Computed values

PBEsol gives Si: the Si(001) surface with 1 B, 1 Cl and 2 Si added, structure 66f61f an energy change from the start of 1.06 eV.